{"compound": "Nb2As3", "space_group": "C2/m", "system": "same cell size and shape as W2As3", "method": "rSCAN", "remark": "doubtful: the average over energy may be far from the value at the Fermi level itself, and can even change the other way", "D(E) averaged from about 0.2 eV below to about 0.2 eV above E_F [states/eV per atom]": 0.447}